Simulation summary

Q: What does RPBE give for Mg diffusion along the fcc Al Σ3[1-10](111) STGB (remark: the same calculation in r2SCAN missed its lab check)?
A: The migration energy of the Mg–vacancy pair on Al sites along [1-10] is 0.56 eV and the migration energy of the Mg–vacancy pair on Al sites along [11-2] is 0.56 eV.